Formula; Symmetry; Method; Result
YNb2Pd9; P4/mmm; r²SCAN; magnetic moment at the Nb site 0.42 μ_B
Co2IrSi; F-43m; r²SCAN; "magnetic moment at the Ir site 0.26 μ_B; magnetic moment at the Si site -0.04 μ_B"
Cs2RbNiCl6; Fm-3m; r2SCAN+U+rVV10; "magnetic moment at the Ni site 1.30 μ_B; magnetic moment at the Cl site -0.04 μ_B"
Rb3NbF6; P-1; r²SCAN; magnetic moment at the Nb site 0.98 μ_B